Simulation summary

Calculations on the Si2C (001) surface in Fd-3m, no. 227 (d_slab = 8.1 Å) with r²SCAN (remark: doubtful) yield a near-Fermi-level density of states (DOS, window half-width ≈ 0.2 eV) of 0.282 states/eV per atom.
Calculations on Pb substituting for Ge in IrPdGe in P4/nmm (1 in 8) with r²SCAN yield a ΔE_sub of 1.57 eV.
With LDA, we obtain for the rocksalt CaSe (110) surface in Fm-3m, no. 225 (d_slab = 10.4 Å) an E_surf of 1.03 J/m2.
Calculations on the ordered Zr0.5Ti0.5Si (010) surface in Pmc2_1, no. 26 (d_slab = 5.2 Å) with RPBE yield a near-Fermi-level density of states (DOS, window half-width ≈ 0.2 eV) of 1.199 states/eV per atom.